Calculated properties

half-Heusler MgCuBi
functional: DFT-PBE
bulk modulus: 57 GPa

Ca2ZrTiO6 (space group P4/mmm)
functional: r²SCAN+rVV10
volume: 13 Å³/atom

GeSi₃ (space group #156), +1% biaxial strain in the (10-10) plane
functional: GW (G0W0@PBE)
computed band gap: 0.8 eV

Pb2ZrTiO6 (space group Pmm2), +1% biaxial strain in the (001) plane
functional: DFT-PBEsol
lattice constant a: 4.047 Å
lattice constant b: 8.011 Å
lattice constant c: 4.214 Å
density: 7.893 g/cm³
mean distance to the nearest neighbour: 2.038 Å
shortest distance from Pb to its first shell of neighbours: 2.470 Å

TaIrAl₂ (space group #119)
functional: MACE-MPA-0 (machine-learned potential)
remark: without LO-TO splitting
highest zone-center phonon: 326 cm-1

Mo₃ReS₈ (space group #44), -1.5% uniaxial strain along [100]
functional: rev-vdW-DF2
density of states within about 0.4 eV of the Fermi level: 0.232 states/eV per atom
energy relative to the unstrained cell: 1.950 meV/atom
uniaxial stress, positive in tension: -2.656 GPa

NaLiSbNbS6 (space group R3)
functional: DFT-PBE
remark: doubtful
hole mass (harmonic mean over directions): 0.540 m_e

TiPt₃SSe₇ (space group #6), +2.4% uniaxial strain along [010]
functional: r²SCAN+D3(BJ)
volume: 21 Å³/atom

PbSnSe₂ (space group #166), at 2 GPa
functional: DFT-PBE
volume: 28 Å³/atom

Pb₃ZrHf₂O₉ (space group #38)
functional: DFT-PBEsol
density: 9.464 g/cm³
mean distance to the nearest neighbour: 2.097 Å
lattice constant a: 4.103 Å
lattice constant b: 17.48 Å
lattice constant c: 5.939 Å
mean distance from the Hf site to its first shell of neighbours: 2.068 Å

TiO₂ (space group #180), -1.5% biaxial strain in the (11-20) plane
functional: DFT-PBEsol
lattice constant a: 5.677 Å
lattice constant c: 6.181 Å
density: 2.268 g/cm³
mean distance to the nearest neighbour: 1.803 Å
shortest distance from O to its first shell of neighbours: 1.801 Å
longest distance from O to its first shell of neighbours: 1.809 Å
experiment: unstrained TiO2 (rutile, P42/mnm): density 4.23 g/cm³

CoAgCu₄ (space group #6)
functional: SevenNet-l3i5 (machine-learned potential)
remark: without LO-TO splitting
highest zone-center phonon: 265 cm-1

SrAuBi (space group #194), +1% biaxial strain in the (10-10) plane
functional: DFT-r2SCAN
energy relative to the unstrained cell: 1.336 meV/atom
mean in-plane stress, positive in tension: 0.739 GPa

Fe₃Co₂Ni (space group #65), -1% biaxial strain in the (001) plane
functional: DFT-PBE
lattice constant a: 3.861 Å
lattice constant b: 11.59 Å
lattice constant c: 3.068 Å
density: 8.320 g/cm³
mean distance to the nearest neighbour: 2.456 Å
shortest distance from Fe to its first shell of neighbours: 2.446 Å

CuZn₃O₄ (space group #156)
functional: MACE-MPA-0 (machine-learned potential)
lowest optical phonon at the zone centre (negative if imaginary): 53.34 cm⁻¹

LuCrO3 (space group Pnma), +1% biaxial strain in the (001) plane
functional: PET-OMat-S (machine-learned potential)
remark: not the ground state
energy relative to the unstrained cell: 2.280 meV/atom
mean in-plane stress, positive in tension: 3.311 GPa

TiTaMo₆ (space group #123), +3% uniaxial strain along [100]
functional: DFT-PBE
density of states within about 0.2 eV of the Fermi level: 0.596 states/eV per atom
energy relative to the unstrained cell: 9.351 meV/atom
uniaxial stress, positive in tension: 6.298 GPa

MoSi2-type Hf2Cu (space group I4/mmm), -1.6% biaxial strain in the (001) plane
functional: SevenNet-l3i5 (machine-learned potential)
energy relative to the unstrained cell: 3.819 meV/atom
mean in-plane stress, positive in tension: -2.071 GPa

VTa₂NbO₈ (space group #65), -1% biaxial strain in the (010) plane
functional: rSCAN
magnetic moment: 0.3 μB/atom

InGaS₃ (space group #161)
functional: DFT-PBE
volume: 21 Å³/atom

HfZrB₂ (space group #26)
functional: PET-MAD-S 1.6 (machine-learned potential)
volume: 13 Å³/atom

FePTe3, sheet, +4% uniaxial strain in its plane, at right angles to a shortest lattice vector, other dimensions held
functional: DFT (LDA)
mean distance to the nearest neighbour: 2.445 Å
height between the outermost atoms: 2.900 Å
shortest distance from P to its first shell of neighbours: 2.149 Å
longest distance from P to its first shell of neighbours: 2.149 Å

Sb₂Te₃, 2D sheet
functional: r²SCAN+D3(BJ)
ionization potential: 5.1 eV

rock-salt NbN
functional: DFT-PBE
formation energy: -1.0 eV/atom
experiment: NbN (phase not stated): formation enthalpy -236.4 kJ/mol (298.15 K)

Ga₄N₃As (space group #156), +1.5% uniaxial strain along [1-100]
functional: optB88-vdW
density of states within about 0.2 eV of the Fermi level: 0.108 states/eV per atom

Sr₂Ag₅Cd₅ (space group #187)
functional: SevenNet-l3i5 (machine-learned potential)
shear modulus (Hill average): 14.34 GPa
Young's modulus (Hill average): 39.32 GPa
elastic constant C11: 66.38 GPa
elastic constant C12: 39.14 GPa
elastic constant C13: 40.68 GPa
elastic constant C33: 84.94 GPa

AgLiZnS₂ (space group #119)
functional: PET-OMat-S (machine-learned potential)
volume: 18 Å³/atom

ScRuGe (space group #189), -2.4% biaxial strain in the (0001) plane
functional: DFT (LDA)
mean in-plane stress, positive in tension: -6.364 GPa

PbSiP₂ (space group #160), +1.6% biaxial strain in the (0001) plane, other dimensions held
functional: DFT-HSE06
computed band gap: 1.0 eV

MgCdWGeO₆ (space group #146)
functional: DFT-PBEsol
volume: 12 Å³/atom

CdZn₅O₆ (space group #157)
functional: DFT-PBE
density: 5.660 g/cm³
mean distance to the nearest neighbour: 2.016 Å
lattice constant a: 5.802 Å
lattice constant c: 5.388 Å
mean distance from the Cd site to its 4 nearest neighbours: 2.222 Å

Ba4Ta2O9 (space group P63/m), +2.4% biaxial strain in the (0001) plane, other dimensions held
functional: HSEsol
computed band gap: 5.5 eV